## initially unpassivated iridium (111) surface with hydrogen adsorbed to an areal density of 7.9 atoms/nm², 0.76 nm² slab cell
r²SCAN+rVV10 results
remark: from a provisional projection
mean H-Ir ICOHP for added hydrogen bonded to 1 Ir: -3.77 eV
mean ICOBI per H–Ir bond, added H with 1 Ir neighbours: 0.63